Calculated properties

r2SCAN+rVV10 gives the reaction Ti-O + H2 → Ti-H + H-O of one molecule with one Ti-O bond in vitreous TiO2 (reactant state with the molecule at the site, one scissile bond of 1.83 Å picked for a low-energy TS, attacked Ti centre bearing 6 O, departing O bearing 2 Ti at 146° to the scissile bond) (remark: a learned potential made the glass) a separation between the Ti under attack and the departing O of 1.83 Å, a Ti–H attack distance (target atom to the attacking atom of the molecule) of 3.74 Å, a distance between the molecule's attacking and transferred hydrogen atoms of 0.74 Å and a separation between the departing oxygen and the hydrogen being transferred of 2.08 Å.
r2SCAN+rVV10 predicts that the reaction Ti-O + H2O → Ti-OH + H-O of one molecule with one Ti-O bond in vitreous TiSi2O6 (reactant state with the molecule at the site, one scissile bond of 1.75 Å picked for a low-energy TS, attacked Ti centre bearing 4 O, departing O bearing 2 Ti at 99° to the scissile bond) (remark: a learned potential made the glass; other bonds change too) has a separation between the Ti under attack and the departing O of 1.78 Å, a distance between the attacked Ti and the O of the molecule of 2.11 Å, a d(O_molecule–H_transferred) of 0.99 Å and a separation between the departing oxygen and the hydrogen being transferred of 2.76 Å.